First-principles data

crystal, space group, functional, remark, "E_mix (ref. Ba2SnBiO6 and Sr2SnBiO6, both Fm-3m) [meV per atom]"
BaSrSnBiO6, "F-43m, No. 216", DFT (r2SCAN), doubtful: the cell and its end members may not have kept one structure, 2.612